1. FeCo₂CSn (space group P4/mmm), biaxially strained by +0.75% in the (001) plane: GGA-PBE out-of-plane strain normal to (001) -0.543 %
2. Cs₂TiCl₃Br₃ (space group R3m), external pressure of 3 GPa: GGA-PBEsol volume per atom 27.0 Å³/atom
3. PbSi₆C₇ (space group R3m): GGA-PBEsol unit cell dimension a 3.163 Å, cell length c 54.86 Å, theoretical density 4.819 g/cm^3, average nearest-neighbor distance ⟨dNN⟩ 1.899 Å
4. AlCu (space group P4/mmm), -2.25% uniaxial strain along [110]: EAM (force field) (remark: doubtful: it relaxed to a cell whose proportions differ from the given one's by over 8%) frequency of the lowest Γ-point optical mode (negative values denote imaginary frequencies) 247.7 cm^-1
5. GeSi2C3 (space group P63mc): GFN1-xTB (tight binding) effective mass of electrons 0.62 mₑ
6. Bi2TeSe (space group P3m1): LDA (remark: doubtful: the gap is so narrow that the bands may be crossed or inverted) calculated band gap 0.13 eV
7. LaLuO₃ (space group P3m1), (0001) biaxial strain, ε∥ = +1.5%, ε⊥ = 0: GGA-PBEsol (remark: without LO-TO splitting) highest Γ-point phonon frequency 522 cm^-1
8. NbZr₂O₆ (space group I4/mmm), biaxially strained by +2.4% in the (110) plane: GGA-PBEsol calculated band gap 0.00 eV